First-principles data

At the the study of doping limits (r2SCAN+rVV10, against HSE06's band edges) level, Hg₃TeS₂ (No. 9) shows an n-type Fermi-level pinning position below the conduction band edge of -0.84 eV and a p-type doping limit above the VBM of 0.08 eV. At the the study of doping limits (r2SCAN+rVV10, against HSE06's band edges) level, Ag₂ZnGeTe₃S (No. 8) shows an n-type Fermi-level pinning position below the conduction band edge of 0.27 eV and a p-type doping limit above the VBM of -0.46 eV. According to the study of doping limits (r2SCAN, against HSE06's band edges), Ag₂CdSiSe₄ (No. 31) has an n-type Fermi-level pinning position below the conduction band edge of 0.48 eV and a p-type doping limit above the VBM of 0.14 eV. At the the study of doping limits (r2SCAN, against HSE06's band edges) level, Pb₂TeO₅ (No. 15) shows an n-type Fermi-level pinning position below the conduction band edge of 0.89 eV and a p-type doping limit above the VBM of 0.86 eV. At the the study of doping limits (r2SCAN, against HSE06's band edges) level, Sr₆P₃N (No. 148) shows an n-type Fermi-level pinning position below the conduction band edge of -0.79 eV and a p-type doping limit above the VBM of 0.82 eV. At the the study of doping limits (r2SCAN+rVV10, against HSE06's band edges) level, Rb₂Sn₂O₃ (rubidium tin oxide) (No. 166) shows an n-type Fermi-level pinning position below the conduction band edge of -0.13 eV. At the the study of doping limits (r2SCAN, against HSE06's band edges) level, LiCuIn₂Te₄ (lithium copper indium telluride) (No. 82) shows an n-type Fermi-level pinning position below the conduction band edge of 0.389 eV and a p-type doping limit above the VBM of 0.12 eV. At the the study of doping limits (r2SCAN+rVV10, against HSE06's band edges) level, RuGa2 (Fddd) shows an n-type Fermi-level pinning position below the conduction band edge of 0.07 eV and a p-type doping limit above the VBM of -1.13 eV. At the the study of doping limits (r2SCAN+rVV10, against HSE06's band edges) level, antiperovskite Li₃OCl shows an n-type Fermi-level pinning position below the conduction band edge of 1.11 eV and a p-type doping limit above the VBM of 0.64 eV. At the the study of doping limits (r2SCAN, against HSE06's band edges) level, SrSmAlO₄ (strontium samarium aluminum oxide) (No. 107) shows an n-type Fermi-level pinning position below the conduction band edge of 0.90 eV and a p-type doping limit above the VBM of 1.64 eV. According to the study of doping limits (r2SCAN, against HSE06's band edges), CuP₂ (copper phosphide) (No. 14) has an n-type Fermi-level pinning position below the conduction band edge of 0.17 eV, a p-type doping limit above the VBM of -0.81 eV and a doping limit (lesser of n-type and p-type) of -0.81 eV. At the the study of doping limits (r2SCAN+rVV10, against HSE06's band edges) level, HgCd4S5 (R3m) shows an n-type Fermi-level pinning position below the conduction band edge of -0.40 eV and a p-type doping limit above the VBM of 0.14 eV. At the the study of doping limits (r2SCAN, against HSE06's band edges) level, NaBiO₂ (sodium bismuth oxide) (No. 15) shows an n-type Fermi-level pinning position below the conduction band edge of -0.13 eV and a p-type doping limit above the VBM of 0.46 eV. According to the study of doping limits (r2SCAN+rVV10, against HSE06's band edges), SrCaSn (Pnma) has an n-type Fermi-level pinning position below the conduction band edge of -0.781 eV and a p-type doping limit above the VBM of -0.68 eV. According to the study of doping limits (r2SCAN, against HSE06's band edges), Cu₂CdGeTe₃S (No. 8) has an n-type Fermi-level pinning position below the conduction band edge of 0.27 eV, a p-type doping limit above the VBM of -0.10 eV and a larger of the doping-limit offsets EC − E_lim(n) and E_lim(p) − EV of 0.27 eV. According to the study of doping limits (r2SCAN+rVV10, against HSE06's band edges), MgHg3Se4 (P-43m) has an n-type Fermi-level pinning position below the conduction band edge of -0.57 eV and a p-type doping limit above the VBM of 0.08 eV.